Compound & Symmetry & Functional & Remark & Formation energy [eV per atom] \\
\hline
Sr3PbGe2Se8 & C2, No. 5 & DFT (r2SCAN) & - & -1.26 \\
niobium vanadium carbide (NbV2C) & Cmcm, No. 63 & hybrid DFT (HSE06) & doubtful: it includes the strain energy of another functional's geometry & -0.52 \\
barium iridium gallium nitride (Ba2IrGaN) & P4/mmm, No. 123 & DFT (r2SCAN) & - & -0.52 \\
Y4Sc3 intermetallic & I4/mmm, No. 139 & PET-OMAD-S (machine-learned potential) & - & 0.06 \\
Ni3CuAl2 intermetallic & P4/mmm, No. 123 & PET-OMat-S (machine-learned potential) & - & -0.45 \\
Pt2SSe2Te & Cm, No. 8 & MS0 & doubtful: it includes the strain energy of another functional's geometry & -0.38 \\
TiNbMoZn intermetallic & P4mm, No. 99 & DFT (r2SCAN) & - & -0.16 \\
Ga4SbP3 & P63mc & DFT (PBEsol) & - & -0.29 \\
SrYSe2F & P4/nmm, No. 129 & PET-MAD-S 1.6+D3(BJ) (machine-learned potential) & - & -2.85 \\
CdAlAsSe & R3m, No. 160 & hybrid DFT (HSE06) & - & -0.68 \\
scandium tungsten bismuth oxide (Sc2WBiO8) & Cmmm, No. 65 & hybrid DFT (HSE06) & doubtful: it includes the strain energy of another functional's geometry & -2.45 \\
Bi2SSeI2 & Pm, No. 6 & DFT (LDA) & doubtful: it includes the strain energy of another functional's geometry & -0.58 \\